When the aqueous cleavage of the Si-Sb bond of SiH2(OH)-SbH2 (a cluster model of antimony-doped silicon) by OH⁻ (3 further explicit waters, etchant at 1 mol/L, associative path) is calculated with LC-ωPBE-D3(BJ)/SMD//B3LYP-D4 (remark: this method missed its lab check; the change with temperature is unreliable), the log10 of the Eyring rate per bond in s⁻¹ (80 °C, 1 mol/L of etchant) is 4.5.
When Si–O bond cleavage in the silicon oxynitride cluster model Si(NH2)2(OH)-OSiH3 by HF in aqueous solution (3 additional explicit water molecules, 1 M etchant, associative mechanism) is calculated with DLPNO-CCSD(T)/CBS//B3LYP-D4 plus ωB97M-V/SMD solvation (remark: this method missed its lab check; the change with temperature is unreliable; probably overstates the barrier, as another protonated group would leave first), the log10 of the Eyring rate per bond in s⁻¹ (80 °C, 1 mol/L of etchant) is 1.1.
We ran LC-ωPBE-D3(BJ)/SMD//B3LYP-D4 on the aqueous cleavage of the Ge-O bond of GeH2(SiH3)-OH (a cluster model of SiGe) by HF with H3O⁺ (3 further explicit waters, etchant at 1 mol/L, its parts already together, associative path) (remark: this method missed its lab check; the change with temperature is unreliable; rough, as its top isn't a saddle) and found that its log10 of the Eyring rate per bond in s⁻¹ (80 °C, 1 mol/L of preassociated etchant) is 7.4.
When the aqueous cleavage of the Si-Si bond of SiHF-Si on an edge of a ten-atom cage cut from silicon and capped with H, as on a (100) face (a cluster model of silicon) by F⁻ (3 further explicit waters, etchant at 1 mol/L, associative path) is calculated with ωB97M-V/C-PCM//B3LYP-D4 (remark: this method missed its lab check; the change with temperature is unreliable; B3LYP-D4 and ωB97M-V disagree, so the saddle may be misplaced), the log10 of the Eyring rate per bond in s⁻¹ (80 °C, 1 mol/L of etchant) is 5.1.
When Si(SiH3)(OH)2-SiH3 + HF2⁻ + NH4⁺ (aqueous Si–Si cleavage, Si cluster model) (3 additional explicit water molecules, 1 M preassociated etchant, associative pathway) is calculated with PBE0-D3(BJ)/SMD//B3LYP-D4 (remark: this method missed its lab check; the change with temperature is unreliable), the log10 of the Eyring rate per bond in s⁻¹ (80 °C, 1 mol/L of preassociated etchant) is 2.6.
When the aqueous cleavage of the Ge-H bond of GeH(GeH3)2-H (a cluster model of germanium) by HF2⁻ with NH4⁺ (adduct-free direct pathway, 1 M etchant as a preformed complex, 3 added explicit waters) is calculated with r2SCAN-D4/SMD//B3LYP-D4 (remark: this method missed its lab check; the change with temperature is unreliable; ωB97M-V's barriers for Ge and SiGe are far above those from measured etch rates), the log10 of the Eyring rate per bond in s⁻¹ (80 °C, 1 mol/L of preassociated etchant) is -6.3.
When Si-Br bond breaking in SiH3-Br (etch species: HF2⁻, solvent: water) (3 additional explicit water molecules, 1 M etchant, associative mechanism) is calculated with PBE0-D3(BJ)/SMD//B3LYP-D4 (remark: this method missed its lab check; the change with temperature is unreliable; rough, as its top isn't a saddle), the log10 of the Eyring rate per bond in s⁻¹ (80 °C, 1 mol/L of etchant) is 7.4.
When Si–O bond cleavage in Si(OH)3-OSiF3 (a cluster model of SiO2) by HF together with H3O⁺ in aqueous solution (3 additional explicit water molecules, 1 M preassociated etchant, associative pathway) is calculated with LC-ωPBE-D3(BJ)/SMD//B3LYP-D4 (remark: this method missed its lab check; the change with temperature is unreliable), the log10 of the Eyring rate per bond in s⁻¹ (80 °C, 1 mol/L of preassociated etchant) is 3.5.
When Si–O bond cleavage in Si(OH)3-OPO(OH)2 (a cluster model of phosphosilicate glass) by HF2⁻ in aqueous solution (3 additional explicit water molecules, 1 M etchant, associative mechanism) is calculated with LC-ωPBE-D3(BJ)/SMD//B3LYP-D4 (remark: this method missed its lab check; the change with temperature is unreliable), the log10 of the Eyring rate per bond in s⁻¹ (80 °C, 1 mol/L of etchant) is 8.3.
When OH⁻-mediated W–O bond scission in the WO3 model cluster WO2(OH)-OWO2OH in water (microsolvated by 3 additional H2O, c(etchant) = 1 mol/L, bond hydrolysis) is calculated with PBE0-D3(BJ)/SMD//B3LYP-D4 (remark: this method missed its lab check; the change with temperature is unreliable; the metal has fewer neighbors than in many solids, so may react far more easily than its film; the metal may hold too few waters; ωB97M-V's barriers on metals are below measured ones; forms with a further bridge, which can be much lower, were left out), the log10 of the Eyring rate per bond in s⁻¹ (80 °C, 1 mol/L of etchant) is 8.0.
When the wet-etch step in which HF in water breaks the Si–Si bond of the SiH3-SiH3 model of silicon (3 additional explicit water molecules, 1 M etchant, associative mechanism) is calculated with r2SCAN-D4/SMD//B3LYP-D4 (remark: this method missed its lab check; the change with temperature is unreliable), the log10 of the Eyring rate per bond in s⁻¹ (80 °C, 1 mol/L of etchant) is -3.8.
We ran PBE0-D3(BJ)/SMD//B3LYP-D4 on the aqueous cleavage of the Si-O bond of Si(OSiH3)2(OH)-OSiH3 (a cluster model of SiO2) by water (helped by NH4⁺) (3 additional explicit water molecules, 1 M etchant, associative mechanism) (remark: this method missed its lab check; the change with temperature is unreliable) and found that its log10 of the Eyring rate per bond in s⁻¹ (80 °C, 1 mol/L of etchant) is -1.7.